Calculated properties

[transition-state theory on rev-vdW-DF2//r²SCAN+rVV10] amorphous SiO2 with 4.1 OH per nm², MoO2Cl2 adsorbed on a full inhibitor layer of (diethylamino)trimethylsilane (bound by SiMe3(NEt2) + H* → SiC3H9* + C4H11N; 2.8 per nm²), less one molecule per cell,, 1.45 nm² cell, gas at 10 Pa (remark: not checked against measurements; one patch of a glass that a learned potential made; the slab has a lower form; with estimated vibrations): log10 of the equilibrium fractional coverage by the intact molecule, ignoring reactions (400 °C) = -10.2